DFT results

NbAs2 in C2/m
functional: r²SCAN
mean absorption cross section per unit volume of a small sphere in water at wavelengths from 400 to 700 nm: 6.8 μm² per μm³

Rh₃Hf₂Li in No. 164, wavelength: 633, thickness: 10
functional: GGA-PBEsol
mean absorption cross section per unit volume of a small sphere in water at wavelengths from 400 to 700 nm: 15.3 μm² per μm³
mean absorption cross section per unit volume of a small sphere in water at wavelengths from 700 to 1350 nm: 5.8 μm² per μm³
average interband ε_2 from 800 to 2500 nm: 35.9

IrMgLi in No. 194, wavelength: 633, thickness: 10
functional: GGA-PBEsol
mean absorption cross section per unit volume of a small sphere in water at wavelengths from 400 to 700 nm: 19.3 μm² per μm³
mean absorption cross section per unit volume of a small sphere in water at wavelengths from 700 to 1350 nm: 5.0 μm² per μm³
average interband ε_2 from 800 to 2500 nm: 22.6

HgRhSr₂ in No. 225, wavelength: 633, thickness: 10
functional: GGA-PBEsol
mean absorption cross section per unit volume of a small sphere in water at wavelengths from 400 to 700 nm: 31.4 μm² per μm³
mean absorption cross section per unit volume of a small sphere in water at wavelengths from 700 to 1350 nm: 5.6 μm² per μm³
average interband ε_2 from 800 to 2500 nm: 20.0

NbP₂ in No. 12
functional: r²SCAN
mean absorption cross section per unit volume of a small sphere in water at wavelengths from 400 to 700 nm: 7.2 μm² per μm³

Sn₅Sb₄Te₃ in No. 156, wavelength: 633, thickness: 10
functional: r²SCAN
mean absorption cross section per unit volume of a small sphere in water at wavelengths from 400 to 700 nm: 7.5 μm² per μm³
mean absorption cross section per unit volume of a small sphere in water at wavelengths from 700 to 1350 nm: 1.8 μm² per μm³
average interband ε_2 from 800 to 2500 nm: 64.9

Ag₂Pt₂ZrCa₄ in No. 139, wavelength: 633, thickness: 10
functional: GGA-PBEsol
mean absorption cross section per unit volume of a small sphere in water at wavelengths from 400 to 700 nm: 37.3 μm² per μm³
mean absorption cross section per unit volume of a small sphere in water at wavelengths from 700 to 1350 nm: 5.8 μm² per μm³
average interband ε_2 from 800 to 2500 nm: 35.2

MoTe2 in Pmn21
functional: r²SCAN+rVV10
mean absorption cross section per unit volume of a small sphere in water at wavelengths from 400 to 700 nm: 6.8 μm² per μm³

Ga₂Au₂Te in No. 139, wavelength: 633, thickness: 10
functional: GGA-PBEsol
mean absorption cross section per unit volume of a small sphere in water at wavelengths from 400 to 700 nm: 11.6 μm² per μm³
mean absorption cross section per unit volume of a small sphere in water at wavelengths from 700 to 1350 nm: 3.1 μm² per μm³
average interband ε_2 from 800 to 2500 nm: 38.0